LiMnBr3 in P6322 was studied in r2SCAN+U+rVV10, where its formation enthalpy equals -1.41 eV/atom.
FeBeSi in P3212 was studied in r2SCAN, where its formation enthalpy equals -0.26 eV/atom.